* Mo [Im-3m], self-supporting film (orientation (111), thickness 1.37 nm), at 300 K, for charge transport in the [10-1] direction in a slab of 15 atomic planes: PBEsol + non-self-consistent spin-orbit coupling on rescaled r²SCAN geometries (remark: not checked against measurements) ballistic-limit G/W 8.81 G₀/nm, ballistic electrical conductance divided by cross-section area 0.504 ×10¹⁵ S/m², conductance per unit cross section relative to bulk in the ballistic limit 0.412, conductivity relative to bulk at the same constant relaxation time 0.134
* gas-phase reaction GaI3 → GaI2 + I: a collision-limit estimate on CCSD(T)//PBE0-D3(BJ) (remark: not checked against measurements) common logarithm of an upper bound on the high-pressure-limit rate constant in s⁻¹ at 200 °C -12.8, common logarithm of an upper bound on the high-pressure-limit rate constant in s⁻¹ at 300 °C -7.5, common logarithm of an upper bound on the high-pressure-limit rate constant in s⁻¹ at 400 °C -3.8
* rock-salt TaC [Fm-3m]: rev-vdW-DF2 (remark: not checked against measurements) formation energy -0.66 eV per atom; vs experimental value: formation enthalpy -144.8 kJ/mol (face-centred cubic)
* aqueous Si–N cleavage of the SiF<sub>3</sub>-NHSiH<sub>3</sub> cluster model of SiN_x with water as the reactant and H<sub>3</sub>PO<sub>4</sub> as the promoter, associative pathway, 3 additional explicit waters, etchant concentration 1 mol/L: ωB97M-V/SMD//B3LYP-D4 (remark: this method missed its lab check; ωB97M-V's Si-N barriers are far below those from measured etch rates) Gibbs free energy barrier at 25 °C (largest rise from the reactants or any preceding minimum) 39.0 kJ mol⁻¹, common logarithm of the transition-state theory (TST) rate per bond per second in 1 molar etchant at 25 °C 6.0, log10 of the bimolecular Eyring rate constant per bond (L mol⁻¹ s⁻¹, 25 °C, dilute limit) 6.0
* hydroxylated m-HfO<sub>2</sub>(-111) with 2.3 terminal and 2.3 bridging OH groups per nm², band of the O-C stretch of CH3 bonded to O (the lower in wavenumber of 2 such; 2 modes per cell) at the reacting site after the step O-H* + Hf(OMe)4 → O-Hf(OMe)3* + MeOH, simulation cell of 1.3 nm²: rev-vdW-DF2 (remark: such values missed their lab check in r2SCAN+rVV10; the product may have lower forms) harmonic freq. (intensity-weighted avg.) 1016 cm^-1
* H_i in low-density a-InGaZnO<sub>4</sub> (ρ = 4.75 g/cm³), mean over samples, Fermi level at the conduction band minimum, against ½H<sub>2</sub>: HSE (remark: a learned potential made the glass; the activation energy is too high, to judge by measurements) formation energy of the most stable site plus percolation barrier for migration, charge +1 0.61 eV
* borophosphosilicate glass with three B and two P to 14 Si (modelled as Si28B6P4O75), one CH4 molecule, at one cell's bottleneck, in a ring of 7 Si, 1 B, 3 P and 11 O atoms, centred 2.22 Å from the nearest atom of the undisturbed glass, closest contact H to O 2.15 Å, at the transition state: r²SCAN+rVV10 (remark: the glass is a bond-switching model) highest harmonic frequency of the guest (host atoms fixed) 3310 cm^-1, harmonic wavenumber ν̃ of the 2nd highest guest mode in a rigid glass matrix 3190 cm^-1, 3rd highest harmonic frequency from the guest-only partial Hessian 3150 cm^-1, 4th highest harmonic eigenfrequency of the guest with the glass immobilised 3050 cm^-1, 5th highest harmonic eigenfrequency of the guest with the glass immobilised 1570 cm^-1, 6th highest harmonic eigenfrequency of the guest with the glass immobilised 1530 cm^-1
* wurtzite Zn0.67Mg0.33O with uncompensated vacancies on 4.17% of the O sites, stress-free, one quasi-random Zn32Mg16O46 cell: HSE (remark: the same calculation in r2SCAN+rVV10 missed its lab check) high-frequency dielectric constant perpendicular to the c axis 3.56, high-frequency dielectric constant parallel to the c axis 3.66
* the aqueous cleavage of the Si-O bond of Si(OSiH3)(OH)2-OSiH3 (a cluster model of SiO2) by water (helped by F⁻), 3 further explicit waters, etchant at 1 mol/L, an alternative to the lowest path found, associative path: ωB97M-V/C-PCM//B3LYP-D4 (remark: this method missed its lab check) Gibbs free energy barrier at 25 °C (largest rise from the reactants or any preceding minimum) 68.7 kJ mol⁻¹
* 4H-SiC, In<sub>C</sub>, 4H, C(h) site, charge state +1, 2 unpaired electrons: GGA-PBEsol (remark: its small supercell probably lowers the symmetry; from a small supercell, whose images affect the defect strongly; sensitive to a small gap between the defect's levels) minimum principal value of the onsite force-constant tensor Φ<sub>ii</sub> of the indium atom 15.0 eV/Å², on-site force constant of In along the intermediate principal axis 15.4 eV/Å², on-site IFC of In (stiffest axis) 21.6 eV/Å²
* amorphous SiO<sub>2</sub> with a methylated surface, used as a model of SiOCH, having 2.8 Si-CH<sub>3</sub> and 1.4 OH per square nanometer, diethyl sulfide adsorbed, supercell area of 1.45 nm²: r²SCAN+rVV10 (remark: not checked against measurements; one patch of a glass that a learned potential made; the slab may have a lower form) molecular adsorption energy (negative if bound) -0.73 eV
* Pt [Fm-3m], F migration by the interstitial mechanism, at the highest saddle for diffusion in three dimensions, F next to 4 Pt: r²SCAN (remark: run without spin, though r2SCAN would give the crystal moments) lower F vibrational frequency ħω normal to the jump path in a rigid host lattice 31 meV, ħω of F (stiffer of two modes perpendicular to the path, fixed host) 75 meV
* adsorbed methanol (MeOH) on the bare (100) facet of TiN, molecularly adsorbed at 0.86 per nm²: r²SCAN+rVV10 (remark: the program warned about an electronic state) shortest adsorbate–surface O–Ti distance 2.25 Å, largest C-O bond length change, adsorbed minus free molecule 0.012 Å, largest O-H bond length change, adsorbed minus free molecule 0.008 Å, largest C-H bond length change, adsorbed minus free molecule -0.004 Å
* bare tungsten(110), reaction MoCl5 → MoCl5* (between the inhibitors) at a full inhibitor layer of ethanol (bound by EtOH → C2H5O* + ½ H2; 6.7 per nm²), 1.48 nm² slab cell, gas phase at 10 Pa: transition-state theory on r²SCAN+rVV10 (remark: not checked against measurements; each molecule is taken to wait as the bound ion; from a constrained structure, not a true saddle; the adsorbed precursor is ionized, so this holds only at about one per cell; the inhibitors move aside, over an unknown barrier; the top may be a constrained point on the way into the layer; with estimated vibrations) log10 of the prefactor of the reaction from the adsorbed state in s⁻¹ at 400 °C 12.2, log10 of the rate constant from the adsorbed state in s⁻¹ at 400 °C -1.4
* the reaction CH3C(CH2)NH2* → CH3C(CH2)NH* + H* on Ni/Si-terminated NiSi(111): rev-vdW-DF2 (remark: not checked against measurements) reaction energy at infinite separation of the adsorbed species -0.34 eV
* gas-phase proton-transfer reaction HfI<sub>4</sub> + HCl → HfClI<sub>3</sub> + HI: transition-state theory with Eckart tunneling on PW6B95-D3(BJ)//ωB97X-D3(BJ) (remark: the same calculation in ωB97M-V missed its lab check on rates) log₁₀ of the rate coefficient in cm³ molecule⁻¹ s⁻¹ at 100 °C in the high-pressure limit -15.8, log₁₀ of the rate coefficient in cm³ molecule⁻¹ s⁻¹ at 200 °C in the high-pressure limit -15.1, log₁₀ of the rate coefficient in cm³ molecule⁻¹ s⁻¹ at 300 °C in the high-pressure limit -14.5, log₁₀ of the rate coefficient in cm³ molecule⁻¹ s⁻¹ at 400 °C in the high-pressure limit -14.1
* TiP-type HfAs, cell and coordinates from the r²SCAN meta-GGA: HSE06 + Boltzmann transport with a constant relaxation time (remark: the same calculation in r2SCAN missed its lab check on Hall coefficients for a constant mean free path) ordinary R<sub>H</sub> at 295 K (H ∥ a, low-field limit, negative if electron-like) -21.8 ×10⁻¹⁰ m³/C, low-field ordinary R<sub>H</sub> (295 K, H ∥ c) -9.61 ×10⁻¹⁰ m³/C, low-field ordinary Hall constant at 295 K, averaged over field directions (positive if hole-like) -17.8 ×10⁻¹⁰ m³/C
* Al3Sc [Pm-3m], interstitial S, under 1 bar each of H2S and H2, if no compound forms: PBEsol on rescaled r²SCAN geometries (remark: not checked against measurements) log₁₀ solubility of S (S/host atomic ratio) at 100 °C -31.2, log₁₀ solubility of S (S/host atomic ratio) at 400 °C -18.1, log₁₀ solubility of S (S/host atomic ratio) at 800 °C -11.9
* Si(100)-(2×1), with one H on each dimer atom, Si atom (in C8H11O2Si; bonded to 2 O and C, and to Si of the surface) of the adsorbed product of the step Si-H* + SiPh(OMe)3 → Si-SiPh(OMe)2* + MeOH, coverage 0.85 per nm²: PBEsol ΔSCF on r²SCAN+rVV10 geometries (remark: not checked against measurements; the product may have lower forms) core-level Si 2p3/2 binding-energy shift (relative to Si bonded to 3 O and C in gaseous SiPh(OMe)3) -1.52 eV
* interstitial Ga atom in normal-density a-SiO<sub>2</sub> generated by bond switching, in the +3 charge state, mean over the most stable site of each cell: r²SCAN (remark: the glass is a bond-switching model) QTAIM charge of Ga 2.04 e, total magnetisation 0 μB
* 4-atom tantalum cluster on an unsupported MoS<sub>2</sub> monolayer with one out of 16 upper-layer S atoms missing, lowest-energy 2D structure, lying flat: r²SCAN+rVV10 (remark: the flat form isn't level) shortest Ta-Ta bond length in the cluster 2.56 Å, closest contact with a surface S atom 2.33 Å, total Bader charge of the cluster 2.55 e, μ<sub>spin</sub>(cluster), Hirshfeld 1.2 μB, adhesion energy of the cluster to the support, without cluster relaxation energy (positive = attractive) 10.20 eV
* MgO [Fm-3m], C on O's site, charge +3, spin 1/2, about Cs symmetry, nucleus: O with 6 Mg at 2.07 to 2.15 Å, 2.48 Å from the atom with the most spin: HSE (remark: this charge is never the stable one) isotropic hyperfine interaction with the oxygen-17 nucleus -27.0 MHz, ¹⁷O anisotropic hfi parameter (A∥ − a)/2 -9.39 MHz, ¹⁷O quadrupole coupling constant 0.77 MHz, asymmetry of the EFG tensor 0.07, site spin magnetisation (Voronoi-cell integration) 0.055 electrons, integrated s spin density inside the atomic PAW sphere 0.003 electrons
* ferroelectric Pca2_1 Hf<sub>0.5</sub>Zr<sub>0.5</sub>O<sub>2</sub>(001) film sandwiched between W(110) electrodes under short-circuit conditions, 8 cation planes thick, ordered alloy, bcc W strained to fit the film, abrupt single-domain model, polarization counted from cubic fluorite, with 1 O removed for each outermost cation at its top interface, polarized toward the top interface: RPBE on r²SCAN+rVV10 geometries (remark: not checked against measurements) E<sub>z</sub> in the film (+z along the out-of-plane polarization) -4.6 MV/cm
* Ir(111) with adsorbed CH<sub>3</sub>NH: rev-vdW-DF2 adsorbate net charge from Bader charge analysis -0.16 e, adsorbate-induced work function change, one adsorbate per 1.03 nm² -0.79 eV, highest harmonic vibrational frequency of the adsorbate 3325 cm^-1